DFT results

A surface Ru atom (bonded to H and 9 Ru; level with the adsorbate-free surface's top heavy atom; one of 2 alike) beside intact adsorbed Ta(NtBu)(NEt2)3 on Ru(0001) (clean surface) (coverage 0.63 per nm²) was studied in r2SCAN+rVV10, where its bond length Ru-H equals 2.01 Å, its shortest bond length Ru-Ru equals 2.55 Å and its longest bond length Ru-Ru equals 2.74 Å.